{"compound": "orthorhombic TaW2MoN4", "space_group": "Pmm2", "method": "DFT-PBEsol", "softest optical mode frequency at q = 0 (negative if unstable) [cm-1]": 111.0, "electron-phonon coupling constant λ": 1.234, "electron mean free path at room temperature [nm]": 2.723}
{"compound": "monoclinic ordered Sr0.2Ca0.8O", "space_group": "C2/m", "system": "(001)-plane biaxial strain: -1.6%", "method": "r²SCAN+D4", "average high-frequency dielectric constant": 3.540, "long-wavelength index of refraction (isotropic average)": 1.882}
{"compound": "orthorhombic ZnCdHg2SeTe3", "space_group": "Pmm2", "method": "DFT-r2SCAN", "remark": "without LO-TO splitting", "highest-frequency Γ mode without LO–TO splitting [cm-1]": 175}
{"compound": "rhombohedral MgZn3STe3", "space_group": "R3m", "method": "PBEsol+U+SOC", "calculated band gap [eV]": 0.98}